Calculated properties

Formula, Symmetry, Theory, Result
Hf3VMn8, Cm, r2SCAN, average Bader charge of Hf 1.21 e; average Bader charge of V 0.59 e; average Bader charge of Mn -0.53 e
BaYCuTe2S, Cmcm, r2SCAN+rVV10, average Bader charge of Ba 1.41 e; average Bader charge of Y 1.89 e; average Bader charge of Cu 0.28 e; average Bader charge of Te -1.15 e; average Bader charge of S -1.29 e